| formula | symmetry | system | functional | calculated highest occupied to lowest unoccupied eigenvalue gap [eV] | net spin magnetisation per cell [μB] | maximum local spin moment [μB] |
|---|---|---|---|---|---|---|
| K3ReC4N4O2 | No. 2 | Ga dopant on a C site (site 1 of 2), 1 of 8 replaced | hybrid DFT (HSE06) | 2.351 | 1 | 0.649 |